Computed values

We ran r2SCAN on the (1 1 0) face of TaHf2C3 [I4/mmm, #139] and found that its surface energy γ is 1.7 J/m2.